According to GGA-PBE, TeMoO$_6$ [P4/mmm] (remark: doubtful) has a ⟨d$_{NN}$⟩ (Te site, 6-fold coordination) of 1.921 Å.